Simulation summary

| formula | system | theory | remark | initial-state Ga 1s core-level shift (CLS) from the mean Ga binding energy in the defect-free film [eV] | Ga 1s binding energy shift without final-state effects, relative to the same atom in the absence of the defect [eV] |
|---|---|---|---|---|---|
| amorphous oxide of Ga and Zn in the atomic ratio 1:1 | Ga atom (bonded to 4 O; 3.45 Å from the defect) at an O vacancy holding one H (charge -1; as H on metal; the missing O was bonded to 2 Ga and 1 Zn; nearest metals Ga at 1.2 Å, Ga at 1.8 Å, Zn at 2.1 Å, Ga at 3.4 Å and Ga at 3.7 Å) | DFT (r2SCAN) | not checked against measurements; a learned potential made the glass; metals trap two of the electrons; without the cell's charged background, about 0.2 eV higher per unit of positive charge; with the core hole its sign may differ | -0.05 | 0.10 |
| amorphous oxide of Ga and Zn in the atomic ratio 5:1 | Ga atom (bonded to 4 O; 2.09 Å from the defect) at an O vacancy with one H 4.0 Å away (charge +1; as H on metal; the missing O was bonded to 3 Ga; the metals nearest to the vacant site are Ga at 1.7 Å, Ga at 2.1 Å, Ga at 2.4 Å, Ga at 3.0 Å and Ga at 3.4 Å) | DFT (r2SCAN) | not checked against measurements; a learned potential made the glass; includes a lasting rearrangement of the glass; without the cell's charged background, about 0.2 eV higher per unit of positive charge; with the core hole its sign may differ | 0.71 | 0.89 |
| amorphous In-Ga oxide (In:Ga = 1:5) | Ga atom (bonded to 5 O; to 4 O without the defect; 2.58 Å from the defect) at interstitial H (charge -1; as a hydroxyl; nearest metals Ga at 2.5 Å, Ga at 2.5 Å, Ga at 2.6 Å, Ga at 2.6 Å and Ga at 2.9 Å) | DFT (r2SCAN) | not checked against measurements; a learned potential made the glass; metals trap two of the electrons, and in HSE06 such forms are almost never as stable as charge +1; includes a lasting rearrangement of the glass; without the cell's charged background, about 0.2 eV higher per unit of positive charge; with the core hole its sign may differ | 0.40 | 0.04 |
| amorphous oxide of In and Ga in the atomic ratio 1:2 | Ga atom (bonded to 5 O and 1 H; to 5 O without the defect; 2.11 Å from the defect) at an O vacancy with one H 4.3 Å away (charge +1; as H on metal; the missing O was bonded to 1 In and 2 Ga; the metals nearest to the vacant site are Ga at 1.9 Å, In at 2.0 Å, Ga at 2.3 Å, In at 2.9 Å and Ga at 3.5 Å) | DFT (r2SCAN) | not checked against measurements; a learned potential made the glass; without the cell's charged background, about 0.2 eV higher per unit of positive charge; with the core hole its sign may differ | 0.29 | 0.06 |
| amorphous oxide of In and Ga in the atomic ratio 2:1 | Ga atom (bonded to 5 O; 3.02 Å from the defect) at an O vacancy holding two H (charge 0; as two H on metals; the missing O was bonded to 1 In and 2 Ga; nearest metals Ga at 1.9 Å, Ga at 2.0 Å, In at 2.5 Å, In at 3.1 Å and In at 3.3 Å) | DFT (r2SCAN) | not checked against measurements; a learned potential made the glass; with the core hole its sign may differ | 0.09 | 0.06 |
| amorphous InGaZnO_x (In/Ga/Zn molar ratio 3/2/1) | Ga atom (bonded to 5 O; 2.65 Å from the defect) at an O vacancy (charge 0; the missing O was bonded to 1 In, 2 Ga and 1 Zn; nearest metals In at 1.6 Å, Ga at 1.6 Å, Ga at 2.7 Å, Zn at 3.1 Å and Ga at 3.2 Å) | DFT (r2SCAN) | not checked against measurements; a learned potential made the glass; the structure isn't a minimum in HSE06; with the core hole its sign may differ | 0.34 | 0.23 |
| amorphous InGaZnO_x (In/Ga/Zn molar ratio 1/2/1) | Ga atom (bonded to 6 O; to 4 O without the defect; 3.71 Å from the defect) at an O vacancy holding two H (charge 0; as two H on metals; the missing O was bonded to 2 Ga and 1 Zn; nearest metals Ga at 1.7 Å, Zn at 2.6 Å, Ga at 2.6 Å, Ga at 3.1 Å and Ga at 3.1 Å) | DFT (r2SCAN) | not checked against measurements; a learned potential made the glass; includes a lasting rearrangement of the glass; with the core hole its sign may differ | -0.30 | 0.30 |
| amorphous Ga2O3 (a-Ga2O3) | Ga atom (bonded to 4 O; 3.18 Å from the defect) at interstitial H (charge -1; as a hydroxyl; nearest metals Ga at 2.4 Å, Ga at 2.5 Å, Ga at 2.7 Å, Ga at 2.9 Å and Ga at 3.2 Å) | DFT (r2SCAN) | not checked against measurements; a learned potential made the glass; metals trap two of the electrons; includes a lasting rearrangement of the glass; without the cell's charged background, about 0.2 eV higher per unit of positive charge; with the core hole its sign may differ | -0.04 | -0.52 |
| amorphous oxide of Ga and Zn in the atomic ratio 2:1 | Ga atom (bonded to 5 O; 2.48 Å from the defect) at interstitial H (charge +1; as a hydroxyl; nearest metals Ga at 2.5 Å, Ga at 2.6 Å, Ga at 2.7 Å, Zn at 2.9 Å and Ga at 2.9 Å) | DFT (r2SCAN) | not checked against measurements; a learned potential made the glass; includes a lasting rearrangement of the glass; without the cell's charged background, about 0.2 eV higher per unit of positive charge; with the core hole its sign may differ | 0.18 | 0.08 |
| amorphous InGaZnO4 | Ga atom (bonded to 4 O; 3.61 Å from the defect) at an O vacancy with one H 3.5 Å away (charge -1; as H on metal; the missing O was bonded to 3 In and 1 Ga; the metals nearest to the vacant site are In at 1.6 Å, In at 1.8 Å, In at 2.2 Å, Zn at 3.5 Å and Ga at 3.6 Å) | DFT (r2SCAN) | not checked against measurements; a learned potential made the glass; metals trap two of the electrons, and in HSE06 such forms are almost never as stable as charge +1; without the cell's charged background, about 0.2 eV higher per unit of positive charge; with the core hole its sign may differ | -0.01 | 0.09 |
| amorphous InGaZnO_x (In/Ga/Zn molar ratio 1/4/1) | Ga atom (bonded to 4 O; 3.71 Å from the defect) at interstitial H (charge -1; as H on metal; nearest metals Ga at 1.7 Å, Zn at 1.8 Å, Ga at 2.8 Å, Ga at 3.0 Å and Ga at 3.1 Å) | DFT (r2SCAN) | not checked against measurements; a learned potential made the glass; usually not the lowest form at this charge; without the cell's charged background, about 0.2 eV higher per unit of positive charge; with the core hole its sign may differ | -0.53 | -0.01 |
| amorphous InGaZnO_x (In/Ga/Zn molar ratio 2/1/3) | Ga atom (bonded to 5 O; 2.51 Å from the defect) at interstitial H (charge -1; as a hydroxyl; nearest metals Zn at 2.4 Å, Zn at 2.5 Å, Ga at 2.5 Å, In at 2.8 Å and Ga at 3.0 Å) | DFT (r2SCAN) | not checked against measurements; a learned potential made the glass; metals trap two of the electrons, and in HSE06 such forms are almost never as stable as charge +1; includes a lasting rearrangement of the glass; without the cell's charged background, about 0.2 eV higher per unit of positive charge; with the core hole its sign may differ | -0.01 | -0.19 |
| amorphous In-Ga-Zn oxide (In:Ga:Zn = 2:3:1) | Ga atom (bonded to 4 O; to 5 O without the defect; 2.35 Å from the defect) at an O vacancy holding two H (charge +2; as one H on metal and a hydroxyl; the missing O was bonded to 2 In and 2 Ga; nearest metals Ga at 1.9 Å, Ga at 2.4 Å, In at 2.5 Å, In at 3.0 Å and In at 3.4 Å) | DFT (r2SCAN) | not checked against measurements; a learned potential made the glass; without the cell's charged background, about 0.2 eV higher per unit of positive charge; with the core hole its sign may differ | 0.50 | 0.10 |